Task: estimate the HSE06 result for an iridium dopant on a hafnium site (Ir_Hf) in monoclinic hafnium oxide (total magnetization (μB): 0 for q = +1, 1 for q = 0) (remark: the spin is unsure; a lower electronic state was found; such energies were too low in their lab check).
Answer: vertical emission energy if radiative (electron capture at charge +1) 2.60 eV and vertical photoionization energy (electron release from charge 0) 5.43 eV